{"compound": "TiTaZn4", "space_group": "F-43m", "method": "r2SCAN", "density of states at the Fermi level [per eV per atom]": 0.50}
{"compound": "RhCu5Au6", "space_group": "Immm", "method": "r2SCAN", "density of states at the Fermi level [per eV per atom]": 0.39}
{"compound": "ScCu4", "space_group": "I4/m", "method": "r2SCAN", "density of states at the Fermi level [per eV per atom]": 0.30}
{"compound": "LuIrH3", "space_group": "Cmcm", "method": "r2SCAN", "density of states at the Fermi level [per eV per atom]": 0.073}
{"compound": "Ca2NiCoO6", "space_group": "I4/m", "method": "r²SCAN+U", "density of states at the Fermi level [per eV per atom]": 0.17}
{"compound": "HfZrFe", "space_group": "C2/m", "method": "r2SCAN", "density of states at the Fermi level [per eV per atom]": 0.73}
{"compound": "Y4RhGa3", "space_group": "Pmm2", "method": "r2SCAN", "density of states at the Fermi level [per eV per atom]": 0.87}
{"compound": "Mg16TaAl12", "space_group": "I-43m", "method": "r2SCAN", "density of states at the Fermi level [per eV per atom]": 0.47}
{"compound": "RhTa3S6", "space_group": "P6322", "method": "r2SCAN", "density of states at the Fermi level [per eV per atom]": 0.33}
{"compound": "NiIrZnSn", "space_group": "F-43m", "method": "r2SCAN", "density of states at the Fermi level [per eV per atom]": 0.58}
{"compound": "Cr2AgAu9", "space_group": "P4/mmm", "method": "r2SCAN", "density of states at the Fermi level [per eV per atom]": 0.28}
{"compound": "YRhGa", "space_group": "Pnma", "method": "r2SCAN", "density of states at the Fermi level [per eV per atom]": 0.57}
{"compound": "Zr4Ni3Al16", "space_group": "P4/mmm", "method": "r2SCAN", "density of states at the Fermi level [per eV per atom]": 0.40}
{"compound": "La2AuGa3", "space_group": "Pmm2", "method": "r2SCAN", "density of states at the Fermi level [per eV per atom]": 0.65}
{"compound": "Mg2CuAu4", "space_group": "I4/mmm", "method": "r2SCAN", "density of states at the Fermi level [per eV per atom]": 0.27}
{"compound": "HfTa2Si", "space_group": "Cmcm", "method": "r2SCAN", "density of states at the Fermi level [per eV per atom]": 0.54}
{"compound": "Ti3NbAu2C2", "space_group": "P3m1", "method": "r2SCAN", "density of states at the Fermi level [per eV per atom]": 0.71}
{"compound": "CaZn2AlSi", "space_group": "Imm2", "method": "r2SCAN", "density of states at the Fermi level [per eV per atom]": 0.20}
{"compound": "Sc2Cu3Al", "space_group": "P63/mmc", "method": "r2SCAN", "density of states at the Fermi level [per eV per atom]": 0.60}
{"compound": "La2CoAuN", "space_group": "P4/mmm", "method": "r2SCAN", "density of states at the Fermi level [per eV per atom]": 0.54}
{"compound": "Hf3Ga", "space_group": "Pm-3m", "method": "r2SCAN", "density of states at the Fermi level [per eV per atom]": 0.73}
{"compound": "Y4CBi2", "space_group": "I4/mmm", "method": "r²SCAN+rVV10", "density of states at the Fermi level [per eV per atom]": 0.75}
{"compound": "MgPd6Al", "space_group": "P4/mmm", "method": "r2SCAN", "density of states at the Fermi level [per eV per atom]": 0.81}
{"compound": "Sc6CuC4", "space_group": "Cmcm", "method": "r2SCAN", "density of states at the Fermi level [per eV per atom]": 0.28}